First-principles data

compound  functional  remark  valence offset (film less substrate) [eV]  conduction offset (film less substrate) [eV]
RbYS2(0001) with a Be2C(111) overlayer  r2SCAN+rVV10 with HSE06 band edges  -  -1.35  -2.66
P4/nmm PrOCl(001) on Fd-3m Ge(110), fit 3  r2SCAN+rVV10 with HSE06 band edges  4f levels left out  -3.15  2.07
SrS2(112) with a SrSe(100) overlayer, lattice match 2  r2SCAN+rVV10 with HSE06 band edges  -  -0.539  0.0254
WSe2(0001) with a SrZnO2(001) overlayer  r2SCAN+rVV10 with HSE06 band edges  -  -1.56  0.877
ZnO(0001)A with a rhombohedral MoS2(0001) overlayer  r2SCAN+rVV10 with HSE06 band edges  -  0.119  -0.992
RbLuSe2(10-14) with a Cu2O(110) overlayer  r2SCAN+rVV10 with HSE06 band edges  -  0.385  -0.318
SnO2(100) with a Sr4P2O(101) overlayer, lattice match 2  r2SCAN+rVV10 with HSE06 band edges  -  2.98  2.04
Ba3As14(010) with a GeS(001) overlayer, lattice match 2  r2SCAN+rVV10 with HSE06 band edges  -  0.287  0.217
Ibam SiS2(110) on Fm-3m BaO(100), fit 2  r2SCAN+rVV10 with HSE06 band edges  -  -2.51  -1.86
tetragonal BaTiO3(100) with an InGaSb2(001) [zincblende (100)] overlayer  r2SCAN+rVV10 with HSE06 band edges  -  3.55  0.376
SrTiO3(100) with an As2Te3(100) overlayer  r2SCAN+rVV10 with HSE06 band edges  -  1.85  -0.820
CuGaS2(110) with a ferroelectric orthorhombic HfO2(110) overlayer  r2SCAN+rVV10 with HSE06 band edges  -  -2.61  1.25
Li2Se(111) with a hexagonal Si3N4(10-10) overlayer  r2SCAN+rVV10 with HSE06 band edges  -  0.388  2.50
hexagonal MoTe2(0001) with a RbHoSe2(0001) overlayer  r2SCAN+rVV10 with HSE06 band edges  4f levels left out  0.849  2.20
P-3m1 Cs2PtC2(10-10) on F-43m ZnS(110)  r2SCAN+rVV10 with HSE06 band edges  -  3.89  2.00
R-3m BaNiF6(11-20) on R-3m LaSb5O12(10-11)  r2SCAN+rVV10 with HSE06 band edges  -  -1.40  -2.13